First-principles data

| crystal | system | theory | remark | Zn 1s binding energy shift in the initial-state approximation, relative to the Zn mean in the pristine film [eV] | Zn 1s binding energy shift without final-state effects, relative to the same atom in the absence of the defect [eV] |
|---|---|---|---|---|---|
| amorphous InGaZnO4 of low density (5.24 g/cm³) | Zn atom (bonded to 4 O; 3.61 Å from the defect) at an O vacancy holding two H (charge +2; as one H on metal and a hydroxyl; the missing O was bonded to 2 Ga and 1 Zn; nearest metals Ga at 1.8 Å, Zn at 2.0 Å, Ga at 2.7 Å, Zn at 3.1 Å and Zn at 3.6 Å) | r²SCAN | not checked against measurements; a learned potential made the glass; without the cell's charged background, about 0.2 eV higher per unit of positive charge; with the core hole its sign may differ | 0.19 | 0.23 |